First-principles data

Within r2SCAN+U, ZnMnO3 in Pnma, orthorhombic is found to have a modulus of the manganese nuclear quadrupole coupling e²Qq/h of 20.2 MHz and a position of the highest-frequency peak in the manganese NQR spectrum of 5.89 MHz.
Within r2SCAN, Ti2NbV2B6 in Cmmm is found to have a modulus of the niobium nuclear quadrupole coupling e²Qq/h of 31.3 MHz, a position of the highest-frequency peak in the niobium NQR spectrum of 5.22 MHz, an electric field gradient Vzz at V of 1.67 ×10²¹ V/m², a ηQ(V) of 0.43, a modulus of the vanadium nuclear quadrupole coupling e²Qq/h of 2.10 MHz and a position of the highest-frequency peak in the vanadium NQR spectrum of 0.442 MHz.
Ca2Pd3ZnSi4 in P-4m2, tetragonal was studied in r2SCAN, where its modulus of the zinc nuclear quadrupole coupling e²Qq/h equals 3.51 MHz and its position of the highest-frequency peak in the zinc NQR spectrum equals 1.05 MHz.
Cr3SCl7 in P3m1, trigonal was studied in r2SCAN+U+rVV10, where its modulus of the sulfur nuclear quadrupole coupling e²Qq/h equals 6.62 MHz and its position of the highest-frequency peak in the sulfur NQR spectrum equals 3.31 MHz.
Within r2SCAN, BaAuSF in Cmme, orthorhombic is found to have a modulus of the sulfur nuclear quadrupole coupling e²Qq/h of 20.1 MHz, a position of the highest-frequency peak in the sulfur NQR spectrum of 10.0 MHz, an electric field gradient Vzz at F of 0.173 ×10²¹ V/m² and a ηQ(F) of 0.14.
Within r2SCAN, BaSrMgZn in P4mm is found to have a modulus of the strontium nuclear quadrupole coupling e²Qq/h of 7.95 MHz, a position of the highest-frequency peak in the strontium NQR spectrum of 1.32 MHz, an electric field gradient Vzz at Mg of -0.10 ×10²¹ V/m², a ηQ(Mg) of 0.00, a modulus of the magnesium nuclear quadrupole coupling e²Qq/h of 0.481 MHz and a position of the highest-frequency peak in the magnesium NQR spectrum of 0.144 MHz.
Within r2SCAN, Ni2ZnGa in P4/mmm, tetragonal is found to have a modulus of the zinc nuclear quadrupole coupling e²Qq/h of 1.83 MHz, a position of the highest-frequency peak in the zinc NQR spectrum of 0.549 MHz, an electric field gradient Vzz at Ga of -0.76 ×10²¹ V/m², a ηQ(Ga) of 0.00, a modulus of the gallium nuclear quadrupole coupling e²Qq/h of 3.14 MHz and a position of the highest-frequency peak in the gallium NQR spectrum of 1.57 MHz.
Rb2CaCuCl5 in Cmc21, orthorhombic was studied in r2SCAN+rVV10, where its modulus of the copper nuclear quadrupole coupling e²Qq/h equals 31.4 MHz and its position of the highest-frequency peak in the copper NQR spectrum equals 16.0 MHz.
SrMg2In4Al in R-3m, rhombohedral was studied in r2SCAN, where its modulus of the magnesium nuclear quadrupole coupling e²Qq/h equals 2.31 MHz, its position of the highest-frequency peak in the magnesium NQR spectrum equals 0.693 MHz, its electric field gradient Vzz at Al equals -2.35 ×10²¹ V/m², its ηQ(Al) equals 0.00, its modulus of the aluminum nuclear quadrupole coupling e²Qq/h equals 8.32 MHz and its position of the highest-frequency peak in the aluminum NQR spectrum equals 2.50 MHz.
Within r2SCAN, Ba2Zn4Ge3Bi in P-4m2, tetragonal is found to have a modulus of the bismuth nuclear quadrupole coupling e²Qq/h of 592 MHz and a position of the highest-frequency peak in the bismuth NQR spectrum of 98.7 MHz.
Within r2SCAN+U+rVV10, ordered K0.5Na0.5CoCl3 in C2/c, monoclinic is found to have a modulus of the sodium nuclear quadrupole coupling e²Qq/h of 2.73 MHz, a position of the highest-frequency peak in the sodium NQR spectrum of 1.37 MHz, an electric field gradient Vzz at Co of -1.15 ×10²¹ V/m², a ηQ(Co) of 0.67, a modulus of the cobalt nuclear quadrupole coupling e²Qq/h of 11.6 MHz and a position of the highest-frequency peak in the cobalt NQR spectrum of 2.37 MHz.
CsRb2MoCl6 in Pmmn, orthorhombic was studied in r2SCAN+U+rVV10, where its modulus of the rubidium nuclear quadrupole coupling e²Qq/h equals 8.57 MHz, its position of the highest-frequency peak in the rubidium NQR spectrum equals 4.68 MHz, its electric field gradient Vzz at Mo equals -0.25 ×10²¹ V/m², its ηQ(Mo) equals 0.27, its modulus of the molybdenum nuclear quadrupole coupling e²Qq/h equals 0.131 MHz and its position of the highest-frequency peak in the molybdenum NQR spectrum equals 0.039 MHz.
Within r2SCAN+rVV10, CsNa2Cl3 in Immm, orthorhombic is found to have a modulus of the sodium nuclear quadrupole coupling e²Qq/h of 0.937 MHz and a position of the highest-frequency peak in the sodium NQR spectrum of 0.476 MHz.
Within r2SCAN+rVV10, AlTi4Te8 in F-43m, cubic is found to have a modulus of the titanium nuclear quadrupole coupling e²Qq/h of 16.0 MHz and a position of the highest-frequency peak in the titanium NQR spectrum of 3.25 MHz.
Within r2SCAN, CaTiSb(PO4)3 in R3c is found to have a modulus of the titanium nuclear quadrupole coupling e²Qq/h of 4.54 MHz, a position of the highest-frequency peak in the titanium NQR spectrum of 0.973 MHz, an electric field gradient Vzz at Sb of -40.1 ×10²¹ V/m², a ηQ(Sb) of 0.00, a modulus of the antimony nuclear quadrupole coupling e²Qq/h of 527 MHz and a position of the highest-frequency peak in the antimony NQR spectrum of 158 MHz.
Within r2SCAN, LaMgGa4 in P6/mmm, hexagonal is found to have a modulus of the magnesium nuclear quadrupole coupling e²Qq/h of 2.26 MHz, a position of the highest-frequency peak in the magnesium NQR spectrum of 0.677 MHz, an electric field gradient Vzz at Ga of 2.19 ×10²¹ V/m², a ηQ(Ga) of 0.00, a modulus of the gallium nuclear quadrupole coupling e²Qq/h of 9.06 MHz and a position of the highest-frequency peak in the gallium NQR spectrum of 4.53 MHz.
Within r2SCAN, ordered ScHf0.5Zr1.5N3 in C2/m, monoclinic is found to have a modulus of the hafnium nuclear quadrupole coupling e²Qq/h of 152 MHz and a position of the highest-frequency peak in the hafnium NQR spectrum of 31.1 MHz.
CaB9N in R-3m, rhombohedral was studied in r2SCAN, where its modulus of the nitrogen nuclear quadrupole coupling e²Qq/h equals 3.36 MHz and its position of the highest-frequency peak in the nitrogen NQR spectrum equals 2.52 MHz.
CaRuRhC2 in I-4m2, tetragonal was studied in r2SCAN, where its modulus of the ruthenium nuclear quadrupole coupling e²Qq/h equals 89.0 MHz, its position of the highest-frequency peak in the ruthenium NQR spectrum equals 26.7 MHz, its electric field gradient Vzz at Rh equals 7.93 ×10²¹ V/m², its ηQ(Rh) equals 0.00, its electric field gradient Vzz at C equals -0.54 ×10²¹ V/m² and its ηQ(C) equals 0.33.
Within r2SCAN, KH4F5 in I41/a is found to have a modulus of the hydrogen nuclear quadrupole coupling e²Qq/h of 0.198 MHz and a position of the highest-frequency peak in the hydrogen NQR spectrum of 0.149 MHz.
Mg5Rh2AgIn2 in P4/mbm, tetragonal was studied in r2SCAN, where its modulus of the indium nuclear quadrupole coupling e²Qq/h equals 344 MHz and its position of the highest-frequency peak in the indium NQR spectrum equals 57.1 MHz.
Within r2SCAN+rVV10, LaPdSb2 in P4/nmm, tetragonal is found to have a modulus of the palladium nuclear quadrupole coupling e²Qq/h of 47.3 MHz and a position of the highest-frequency peak in the palladium NQR spectrum of 14.2 MHz.
La3IrPd2Sn3 in P-62m, hexagonal was studied in r2SCAN, where its modulus of the palladium nuclear quadrupole coupling e²Qq/h equals 321 MHz, its position of the highest-frequency peak in the palladium NQR spectrum equals 96.2 MHz, its electric field gradient Vzz at Sn equals 8.88 ×10²¹ V/m² and its ηQ(Sn) equals 0.59.
Within r2SCAN, Sr2Ga2Al3 in C2/m, monoclinic is found to have a modulus of the gallium nuclear quadrupole coupling e²Qq/h of 34.1 MHz and a position of the highest-frequency peak in the gallium NQR spectrum of 17.1 MHz.
Within r2SCAN+rVV10, C34H32Cl4CuN6O2 in P-1, triclinic is found to have a modulus of the oxygen nuclear quadrupole coupling e²Qq/h of 11.8 MHz and a position of the highest-frequency peak in the oxygen NQR spectrum of 3.18 MHz.
Within r2SCAN+U, Fr2VOF4·H2O in C2/c is found to have a modulus of the hydrogen nuclear quadrupole coupling e²Qq/h of 0.239 MHz and a position of the highest-frequency peak in the hydrogen NQR spectrum of 0.188 MHz.
K2BaThO4 in P2/m, monoclinic was studied in r2SCAN, where its modulus of the thorium nuclear quadrupole coupling e²Qq/h equals 3887 MHz and its position of the highest-frequency peak in the thorium NQR spectrum equals 1153 MHz.
LaMgAu2Ga2 in P-3m1, trigonal was studied in r2SCAN, where its modulus of the magnesium nuclear quadrupole coupling e²Qq/h equals 1.40 MHz, its position of the highest-frequency peak in the magnesium NQR spectrum equals 0.420 MHz, its electric field gradient Vzz at Ga equals 6.44 ×10²¹ V/m², its ηQ(Ga) equals 0.00, its modulus of the gallium nuclear quadrupole coupling e²Qq/h equals 26.6 MHz and its position of the highest-frequency peak in the gallium NQR spectrum equals 13.3 MHz.
Ba2Mg6AgGa in R-3m, rhombohedral was studied in r2SCAN, where its modulus of the gallium nuclear quadrupole coupling e²Qq/h equals 1.39 MHz and its position of the highest-frequency peak in the gallium NQR spectrum equals 0.693 MHz.
Within r2SCAN+U+rVV10, CrICl2 in C2/m, monoclinic is found to have a modulus of the iodine nuclear quadrupole coupling e²Qq/h of 798 MHz, a position of the highest-frequency peak in the iodine NQR spectrum of 238 MHz, an electric field gradient Vzz at Cl of -12.2 ×10²¹ V/m², a ηQ(Cl) of 0.43, a modulus of the chlorine nuclear quadrupole coupling e²Qq/h of 24.1 MHz and a position of the highest-frequency peak in the chlorine NQR spectrum of 12.4 MHz.
Within r2SCAN+U, GaCrRuO6 in P42nm, tetragonal is found to have a modulus of the chromium nuclear quadrupole coupling e²Qq/h of 25.4 MHz, a position of the highest-frequency peak in the chromium NQR spectrum of 12.9 MHz, an electric field gradient Vzz at Ru of -3.28 ×10²¹ V/m², a ηQ(Ru) of 0.81, a modulus of the ruthenium nuclear quadrupole coupling e²Qq/h of 36.4 MHz and a position of the highest-frequency peak in the ruthenium NQR spectrum of 9.95 MHz.
Sc5Ga2Ge2 in Cmce, orthorhombic was studied in r2SCAN, where its modulus of the germanium nuclear quadrupole coupling e²Qq/h equals 34.0 MHz and its position of the highest-frequency peak in the germanium NQR spectrum equals 5.63 MHz.